DFT results

Crystal, System, Method, Remark, "Cu 2p3/2 binding energy (referenced to the Fermi level, calibrated to one measured line) [eV]", Cu 2p3/2 BE shift from the substrate signal [eV], Initial-state component of the Cu 2p3/2 binding energy shift with respect to the substrate line [eV], "Cu 2p3/2 XPS shift due to final-state effects, measured from the substrate's own peak [eV]"
bare Cu(111), "surface Cu atom (bonded to 9 Cu, and to Br of the adsorbate; level with the adsorbate-free surface's top heavy atom; one of 10 alike) beside reacted SnBr4 (split into Br2Sn (on Cu) and 2 × Br (on Cu)), coverage 1.14 per nm²", r2SCAN ΔSCF on r2SCAN+rVV10 geometries, "its lab check passed, but had no case like this; other products may be lower", 932.66, -0.14, -0.33, 0.19